Simulation summary

r²SCAN predicts that orthorhombic Mn₂Pd₃Pt₃ in Pmmm has a maximum spin moment within an atomic sphere of 4.11 μ_B.

r²SCAN gives tetragonal LaMg₂PtIn in I4mm a width of the energy range where the principal components of Re ε differ in sign of 0.00 eV and a mean imaginary part of the interband dielectric function from 800 to 2500 nm of 34.

r²SCAN+rVV10 gives C8H8CdN6S2 in P21/c a mean atomic volume of 11.7 Å3/atom.

r²SCAN gives cubic IrPdAl₂ in Fm3̄m a calculated Eg (with SOC) of 0.00 eV.

r²SCAN gives monoclinic Zr₂₀Ge₁₃ in P2/m a ⟨q_Bader⟩(Zr) of 1.18 e and a ⟨q_Bader⟩(Ge) of -1.81 e.

r²SCAN+rVV10 gives C8H10N4Se2 in C2/c an electron effective mass mn* (density of states) of 5.4 mₑ, an effective density of states at the conduction band edge at 300 K of 3.1e+20 cm⁻³, an energy separation to the next conduction band of 0.00 eV, a hole effective mass of 1.4 mₑ, a mdh* of 1.6 mₑ and an effective density of states at the valence band edge at 300 K of 4.9e+19 cm⁻³.

r²SCAN gives hexagonal GaVS₂ in P6̄m2 a formation enthalpy of -0.78 eV per atom.

r²SCAN gives Pd2PtAl in I4/mcm a N(EF) with SOC of 0.57 per eV per atom.

r²SCAN predicts that Sc3HfIn in P21/m has an In 5p orbital occupancy per atom of 2.8 and an occupied In 5p band center relative to the Fermi level of -2.06 eV.

r²SCAN gives monoclinic La₄Rh₄O₁₁ in Pm a rate of change of the band gap with pressure of 9.9 meV/GPa, a calculated slope of Eg versus the natural logarithm of volume of -1.68 eV, a calculated hydrostatic deformation potential of the lowest direct gap (dE/d ln V) of -1.57 eV and an inverse volume compressibility of 170 GPa.

r²SCAN+rVV10 gives orthorhombic CsPmCdSe₃ in Cmcm (remark: 4f levels left out) a calculated energy band gap of 2.54 eV.

r²SCAN predicts that Fe3Cu in Cmmm has a Re εr at 633 nm wavelength of -5.9 and a dielectric loss factor ε″ at 633 nm wavelength of 17.

r²SCAN+U gives triclinic Zn₂MnSbO₆ in P1 an elastic stiffness C44 of 65.3 GPa, an elastic stiffness C55 of 78.4 GPa, an elastic stiffness C66 of 93.0 GPa, an elastic stiffness C14 of 12.3 GPa, an elastic stiffness C15 of -6.9 GPa and an elastic stiffness C16 of 19.2 GPa.

r²SCAN gives rhombohedral Sr₂Pd₃In in R3̄m a compression modulus of 76 GPa.

r²SCAN+U predicts that CrTiF6 in I4/mmm has a hole eff. mass (ab plane) of 6.4 mₑ and a c-axis hole mass mh,c of 0.78 mₑ.

r²SCAN gives cubic Mg₁₃Ga₁₆ in I4̄3m an absorption cross section per unit volume of a small sphere in water from 400 to 700 nm of 5.2 μm²/μm³ and an absorption cross section per unit volume of a small sphere in water from 700 to 1350 nm of 1.6 μm²/μm³.

HSE gives monoclinic NaYSn₂Cl₈ in P2/m a calculated Eg (direct) of 3.96 eV, a calculated Eg (with SOC) of 3.85 eV and a calculated Eg^dir (with SOC) of 3.85 eV.

r²SCAN gives orthorhombic PtCu₂Au in Cmmm a principal component of the electric field gradient at the copper site of -1.21 ×10²¹ V/m², a Cu quadrupolar asymmetry parameter ηQ of 0.36, a Cu NQCC (absolute value) of 6.44 MHz and a highest-frequency Cu NQR line of 3.29 MHz.

r²SCAN gives Cu6AuAl2 in P-1 an absorption cross section per unit volume of a small sphere in water from 400 to 700 nm of 24 μm²/μm³ and an absorption cross section per unit volume of a small sphere in water from 700 to 1350 nm of 1.4 μm²/μm³.

r²SCAN+rVV10 gives triclinic C₂₈H₃₄N₄O₂ in P1̄ an elastic stiffness C44 of 12.9 GPa, an elastic stiffness C55 of 6.7 GPa, an elastic stiffness C66 of 5.8 GPa, an elastic stiffness C14 of 1.3 GPa, an elastic stiffness C15 of 2.1 GPa and an elastic stiffness C16 of -1.2 GPa.

r²SCAN gives Ti8VGa2 in Immm a plasma frequency ωp of 1.99 eV, a root-mean-square Fermi velocity of 1.62 ×10⁵ m/s, a ρ·λ of 22.0 ×10⁻¹⁶ Ω m², a lowest plasma frequency ωp of 1.26 eV, a Drude plasma energy (maximum over directions) of 2.66 eV and a ρ × λ (best axis) of 12.5 ×10⁻¹⁶ Ω m².

r²SCAN+rVV10 gives monoclinic Pb₃GeBr₆Cl₂ in C2/m an E(VB) − E(VB−1) of 0.50 eV.

r²SCAN predicts that monoclinic SrInNbO₅ in C2/c has a density ρ of 5.21 g/cm³.

r²SCAN+U predicts that MgCrSF5 in P1 has a mean Mg Bader volume of 5.1 Å^3, a mean Cr Bader volume of 8.4 Å^3, a mean S Bader volume of 32.4 Å^3 and a mean F Bader volume of 17.0 Å^3.

r²SCAN predicts that monoclinic Sr₅Rh₂Zn₅ in C2/m has a mean Sr Bader volume of 21.7 Å^3, a mean Rh Bader volume of 29.7 Å^3 and a mean Zn Bader volume of 31.5 Å^3.

r²SCAN gives orthorhombic CaPt₅Ge₂ in Immm a plasma frequency ωp of 3.83 eV, a root-mean-square Fermi velocity of 5.59 ×10⁵ m/s, a ρ·λ of 19.7 ×10⁻¹⁶ Ω m², a lowest plasma frequency ωp of 3.16 eV, a Drude plasma energy (maximum over directions) of 4.85 eV and a ρ × λ (best axis) of 12.1 ×10⁻¹⁶ Ω m².

r²SCAN predicts that orthorhombic CaPt₂AuO₆ in Cmmm has a plasma frequency ωp of 2.40 eV, a root-mean-square Fermi velocity of 3.50 ×10⁵ m/s, a ρ·λ of 32.0 ×10⁻¹⁶ Ω m², a lowest plasma frequency ωp of 1.23 eV, a Drude plasma energy (maximum over directions) of 3.13 eV and a ρ × λ (best axis) of 20.6 ×10⁻¹⁶ Ω m².

r²SCAN predicts that orthorhombic ScZr₂P in Cmcm (remark: metallic, and in good metals electrons carry most of the heat) has a ratio of bulk to shear moduli (K/G) of 1.86, a longitudinal speed of sound of 5.78 km/s, a transverse sound velocity of 3.23 km/s, an average sound velocity of 3.60 km/s, a Debye temperature of 393 K and a κ_min of 0.92 W/(m·K).

r²SCAN predicts that tetragonal Rh₃InAl₂ in P4/mmm has a mean atomic volume of 14.3 Å3/atom.

r²SCAN gives monoclinic Fr₃Rb₂AtO₆ in C2/m an electron effective mass mn* (density of states) of 0.50 mₑ, an effective density of states at the conduction band edge at 300 K of 8.8e+18 cm⁻³, an energy separation to the next conduction band of 2.57 eV, a hole effective mass of 6.2 mₑ, a mdh* of 16 mₑ and an effective density of states at the valence band edge at 300 K of 1.6e+21 cm⁻³.

HSE gives FrCu3S2 in P-3m1 a calculated energy band gap of 2.65 eV.

r²SCAN+rVV10 gives tetragonal C₈H₉F₈N₄NiSb in P4/nmm an elastic stiffness C11 of 65.4 GPa, an elastic stiffness C12 of 54.9 GPa, an elastic stiffness C13 of 19.5 GPa, an elastic stiffness C33 of 73.7 GPa, an elastic stiffness C44 of 2.3 GPa and an elastic stiffness C66 of 38.8 GPa.